Compound & Symmetry & System & Functional & Remark & Result \\
\hline
Si–Ge bond oxidation in SiH$_{3}$-GeH$_{3}$ (SiGe cluster model) by aqueous H$_{2}$O$_{2}$ & - & 1 M etchant, +3 explicit H2O, multi-step oxidation & r²SCAN-D4/SMD//B3LYP-D4 & this method missed its lab check & Gibbs energy of the reactant complex relative to the separated reactants (25 °C) 29.7 kJ/mol; Gibbs energy of the intermediate relative to the separated reactants (adduct, 25 °C) 84.0 kJ/mol; Gibbs energy of the second transition state relative to the separated reactants (Ge-O forms, Si-Ge breaks, O-O breaks and H transfer, 25 °C) 88.2 kJ/mol; Gibbs energy of the product complex relative to the separated reactants (25 °C) -396.6 kJ/mol \\
loss of one H atom from adsorbed CH$_{2}$NCH to the Cu(111) surface, leaving CH$_{2}$NC* and H* & - & - & rev-vdW-DF2 & - & C-H distance in the transition state (breaking bond) 1.45 Å; magnitude of the transition state's imaginary frequency (rigid slab) 528 cm-1; net Bader charge on the adsorbate in the transition state -0.52 e; zero-point correction to the forward barrier -0.21 eV \\
gaseous Re(OH)4⁻ & - & anion of: tetrahydroxorhenium & ωB97M-V//ωB97X-D3(BJ) & a ground state's spin is unsure & ground-state spin multiplicity 3 \\
bare Cu(111) vs. a-SiO$_{2}$ (4.1 OH/nm²) & - & initial uptake of (cyclopentadienyl)tris(dimethylamido)hafnium after the inhibitor 1-octanethiol (100 Pa; a full layer wherever it stays), under 10 Pa of precursor & transition-state theory on r²SCAN+rVV10 (no better than guessing on published processes) & this method missed its lab check on sticking probabilities; first steps on ideal surfaces, not a film's selectivity; one patch of a glass that a learned potential made; the slab has a lower form; this approach missed its lab check on selectivity; uptake on Cu(111) is rough & log10 of the uptake rate on Cu(111) over that on SiO2 (150 °C) -60.8; log10 of the uptake rate on Cu(111) over that on SiO2 (250 °C) -51.0 \\
aqueous-phase peracetic acid oxidation of the Ge-Sn bond in a Ge(OH)$_{3}$-SnH$_{3}$ cluster representing GeSn & - & 1 M etchant, +3 explicit H2O, multi-step oxidation & ωB97M-V/SMD//B3LYP-D4 & this method missed its lab check & Gibbs energy of the reactant complex relative to the separated reactants (25 °C) 20.4 kJ/mol; Gibbs energy of the first transition state relative to the separated reactants (Sn-O forms and Ge-Sn breaks, 25 °C) 93.0 kJ/mol; Gibbs energy of the intermediate relative to the separated reactants (with the bond broken and nothing in its place, 25 °C) 64.2 kJ/mol; Gibbs energy of the second transition state relative to the separated reactants (Ge-O forms, O-O breaks and H transfer, 25 °C) 98.1 kJ/mol; Gibbs energy of the product complex relative to the separated reactants (25 °C) -348.4 kJ/mol \\
wurtzite AlN & - & vacancy–hydrogen defect pair ($\mathrm{V_{N}}$–$\mathrm{H_{i}}$), charge state +2 & DFT-r2SCAN & the H fills the vacancy & Bader charge of N (one atom 4.9 Å from the defect's centre) -2.43 e \\
one He atom on free-standing graphene with a divacancy whose 4 rim atoms are replaced by O & - & - & transition-state theory on rev-vdW-DF2 on r²SCAN+rVV10 geometries & not checked against measurements; rough, by a factor of ten or more; no tunnelling & log10 of the rate of crossing the barrier through the sheet in s⁻¹ (per opening, from the gas at 1 bar, 25 °C) -17.8; log10 of the rate of crossing the barrier through the sheet in s⁻¹ (per opening, from the gas at 1 bar, 400 °C) -4.2 \\
amorphous Si$_{44}$N$_{62}$H$_{26}$ (a model of SiN:H at 20 at.% H concentration) & - & reaction Si-H + H2S → Si-SH + H2 of one molecule with one Si-H bond, a single 1.48 Å bond taken as typical, Si under attack has 2 Si–H and 2 Si–N bonds, leaving H is bonded to 1 Si & r²SCAN on r²SCAN+rVV10 geometries & the same calculation in r2SCAN+rVV10 missed its lab check on reaction energies; the glass is a bond-switching model & reaction energy (from the free gas and the empty glass, with the by-product removed to the gas, negative if favourable) 0.46 eV \\
loss of O⁻ from gaseous IrOCl⁻ to give IrCl & - & - & ωB97M-V//ωB97X-D3(BJ) & not checked against measurements; unsure, as CCSD(T) disagrees; a ground state's spin is unsure & dissociation energy at 0 K 6.15 eV \\
low-density a-InGaZnO$_{4}$ (ρ = 5.53 g/cm³) & - & Ga atom (bonded to 4 O at 1.79 to 1.92 Å), quenched structure 8, no defects & LAK on r²SCAN geometries & such values missed their lab check; a learned potential made the glass & quadrupole coupling C_Q of ⁷¹Ga 26.4 MHz \\
gaseous Zr(NH2)2 & - & name: diamidozirconium & ωB97M-V//ωB97X-D3(BJ) & a ground state's spin is unsure; spin-contaminated & change in the anion's energy on relaxing from the neutral's geometry -0.09 eV \\
amorphous Ga-Zn oxide (Ga:Zn = 2:1) & - & O atom (neighbours Ga at 1.87 Å (which has 4 O), Ga at 1.91 Å (4 O), Zn at 2.03 Å (4 O), Zn at 2.24 Å (4 O); 2.66 Å from the defect) at an O vacancy holding one H (charge +1; as H on metal; the missing O was bonded to 2 Ga and 2 Zn; nearest metals Ga at 1.8 Å, Zn at 2.1 Å, Ga at 2.4 Å, Zn at 2.6 Å and Ga at 3.4 Å) & LAK ΔSCF on r²SCAN geometries & not checked against measurements; a learned potential made the glass; without the cell's charged background, about 0.2 eV higher per unit of positive charge & core-level O 1s binding-energy shift (relative to its element's mean in the defect-free film) 0.75 eV \\
purple plague (AuAl2) & Fm-3m, no. 225 & Cl dopant on an Al site & DFT-r2SCAN & not checked against measurements & formation energy relative to that of Cl's most stable site (extreme Au-rich limit, where a native defect costs no energy) 0.00 eV; formation energy relative to that of Cl's most stable site (extreme Al-rich limit, where a native defect costs no energy) 1.39 eV; formation energy relative to that of Cl's most stable site (chemical potentials midway between their two extremes) 0.00 eV \\
amorphous In-Ga oxide (In:Ga = 1:1) & - & O atom (bonded to 1 In and 2 Ga; 3.33 Å from the defect) at interstitial H (charge -1; as a hydroxyl; nearest metals Ga at 2.5 Å, In at 2.6 Å, Ga at 2.8 Å, In at 3.2 Å and In at 3.3 Å) & LAK on r²SCAN geometries & such values missed their lab check; a learned potential made the glass; metals trap two of the electrons, and in HSE06 such forms are almost never as stable as charge +1 & quadrupole coupling C_Q of ¹⁷O 4.17 MHz \\
diamond cubic Si & Fd-3m & substitutional nickel dopant ($\mathrm{Ni_{Si}}$), total magnetic moment 0 μB for q = 0 and 1 μB for q = -1 & HISS & the spin is unsure; other motions may carry the capture; the carrier changes its orbital on the way; such barriers missed their lab check, and real ones can be far lower & Marcus capture barrier (hole capture at charge -1) 0.27 eV \\
β-Mo$_{2}$N(001) surface reaction MoNI(ad) + H(ad) → MoN(ad) + HI(ad) (Mo/N termination) & - & - & harmonic transition-state theory on optB88-vdW//rev-vdW-DF2 & the same calculation in rev-vdW-DF2 missed its lab check on barriers; only an estimate, as no saddle converged & log10 of the forward rate constant in s⁻¹ (200 °C, per site at unit coverages) -14.1; log10 of the forward rate constant in s⁻¹ (300 °C, per site at unit coverages) -9.4; log10 of the forward rate constant in s⁻¹ (400 °C, per site at unit coverages) -6.0; log10 of the backward rate constant in s⁻¹ (300 °C, per site at unit coverages) 11.6 \\